Computed values

isotropic Eliashberg theory in r2SCAN run on tetragonal TiSc₂N₃ in I4/mmm, #139 finished: T_c from the isotropic Eliashberg equations using r2SCAN with any SOC correction applied = 1.3 K
Eliashberg theory (on r2SCAN's linear response, with PBEsol's spin-orbit correction) run on orthorhombic Sc₅Sb₃Te₂ in Immm, #71, spin-orbit: if heavy finished: T_c from the isotropic Eliashberg equations using r2SCAN with any SOC correction applied = 0.0 K, superconducting transition temperature from anisotropic Eliashberg theory in r2SCAN, including any correction for spin-orbit coupling = 0.0 K, r2SCAN e-ph coupling parameter λ (incl. SOC correction, if any) = 0.26, logarithmic average phonon frequency ω_log in r2SCAN, including any spin-orbit correction = 16.5 meV, Sommerfeld coefficient γ (r2SCAN, SOC-corrected where applicable) = 12.58 mJ/(mol K²), λ⟨ω²⟩ = 94.6 meV²
isotropic Eliashberg theory in r2SCAN run on PrZn2P2 in P-3m1 finished: T_c from the isotropic Eliashberg equations using r2SCAN with any SOC correction applied = 0.9 K
isotropic Eliashberg theory in r2SCAN run on orthorhombic PdGe₂ in Pnnm, #58 finished: T_c from the isotropic Eliashberg equations using r2SCAN with any SOC correction applied = 0.7 K